Cd2GeAs4 in Pnma, #62, vanadium substitutional on cadmium, sublattice concentration 1/8 / r2SCAN+D3(BJ) / substitution energy: 0.3 eV
TaNbW6 in P4/mmm, Hf substituting for Ta, 1 in 4 / r2SCAN+SOC / substitution energy: 0.6 eV
stannite-type Cu2ZnSiTe4, silver substitutional on zinc (AgZn), sublattice concentration 1/4 / PBEsol / substitution energy: 0.6 eV
Ag2HgGeSTe3 in Cm, P substituting for S, 1 in 4 / HSE06 (remark: doubtful: it includes the strain energy of another functional's geometry) / substitution energy: 1.4 eV
strontium scandium rhodium oxide Sr3ScRhO6 in R-3c, #167, indium substitutional on strontium (InSr), sublattice concentration 1/12 / HSE06 (remark: doubtful: it includes the strain energy of another functional's geometry) / substitution energy: 5.2 eV
post-perovskite MgGeO3, manganese substitutional on magnesium (MnMg), sublattice concentration 1/6 / PBEsol / substitution energy: 3.2 eV
yttrium boride YB6 in Pm-3m, #221, gadolinium substitutional on yttrium (GdY), sublattice concentration 1/8 / PBEsol / substitution energy: -0.4 eV
hafnium tin telluride HfSnTe4 in P3m1, #156, indium substitutional on tin (InSn), sublattice concentration 1/4 / LDA / substitution energy: -0.1 eV